Simulation summary

bare (111)-oriented nickel surface, ordered monolayer of the alkyne C20H38 (R-C≡CH → RCC* + ½ H2, R = octadecyl), 2-molecule cell, 5.5 molecules/nm² by rev-vdW-DF2 (remark: this kind of calculation missed its lab check) -> ML thickness (top atom of uncoated substrate to top atom of film, leaving out H) 23.1 Å
C dangling bond (backed by three Si, a C adatom over a second-layer C) with added H near the interface of nitrided SiO2 on the polar faces of 4H-SiC, 0.4 Å into the amorphous SiO$_{2}$ from interface 1, the Si face, (0001), of 4H-SiC against nitrided SiO$_{2}$ by r2SCAN (remark: one site in one model; a lower structure may be missing; the same calculation in HSE06 missed its lab check) -> ΔE$_{rxn}$ of passivation by atom exchange with molecular H$_{2}$ (< 0 if exothermic, mid-gap Fermi level in 4H-SiC) -1.47 eV
hexagonal La$_{2}$O$_{3}$ (P-3m1), lanthanum-site vanadium, M$_{tot}$ = 0 μ_B at q = +2, M$_{tot}$ = 1 μ_B at q = +1 by HSE06 (remark: such energies were too low in their lab check) -> vertical photoluminescence energy for electron capture at charge +2 1.31 eV, vertical photoionization energy for electron emission from charge state +1 4.12 eV
TiSi$_{2}$O$_{6}$ in the amorphous state, one triplet O2 molecule, deepest energy well in a single cell, centered 2.97 Å from the closest atom of the undisturbed matrix, with a closest O–O contact of 2.94 Å by PBE0-D3(BJ) on r2SCAN+rVV10 geometries (remark: not checked against measurements; a learned potential made the glass; the search can miss sites where the gas takes an electron or reacts) -> insertion energy (from the gas phase, negative when bound) -0.23 eV
SnS-type PbSnSeTe monolayer with Sn and Se on top and Pb and Te on the bottom, displacement switched to the zigzag direction, polar lattice kept by PBEsol (remark: not checked against measurements) -> total-energy difference E − E(polar) 21.64 meV per 4-atom cell
acid-assisted hydrolytic rupture of the Si–Cl bond in Si(SiH$_{3}$)$_{3}$–Cl (a cluster mimicking halogen-etched silicon) by the H$_{3}$O⁺ ion in aqueous media, 1 M etchant, 4 more waters treated explicitly, associative channel by PBE0-D3(BJ)/SMD//B3LYP-D4 (remark: this method missed its lab check; probably too high, as the hydronium must stay beside the bond) -> Gibbs energy of activation at 25 °C taken as the largest increase from the reactants or any preceding minimum 51.7 kJ mol⁻¹, log₁₀(k$_{TST}$/s⁻¹) per bond (25 °C, [etchant] = 1 M) 3.7
gaseous Hf(OMe)4(OMe2), name: (dimethyl ether)tetramethoxohafnium by ωB97X-D3(BJ) -> shortest Hf–O bond length (central atom to ligand) 1.931 Å, maximum centre-to-ligand Hf–O distance 2.356 Å, smallest ∠(O–Hf–O) 79 deg, largest oxygen–hafnium–oxygen bond angle 178 deg
(2×1)-reconstructed Si$_{0.5}$Ge$_{0.5}$(100) surface with each dimer atom terminated by one chlorine atom, etch step (*GeCl)(*Si)2SiCl + HCl(g) → (*GeCl)(*Si)SiCl2 + *SiH (HCl breaking the Si-Si back bond), Si site with initial bond lengths Si–Cl 2.05 Å, Si–Si 2.34 and 2.36 Å, Si–Ge 2.47 Å, cleavage of the 2.36 Å bond, 1.22 nm² surface cell by r2SCAN+rVV10 (remark: its k-points omit Γ, so the gap may be too wide; one random arrangement of the alloy) -> slab HOMO energy vs. vacuum before the reaction step -6.30 eV, E$_{LUMO}$ (slab, before reaction, vs. vacuum) -4.82 eV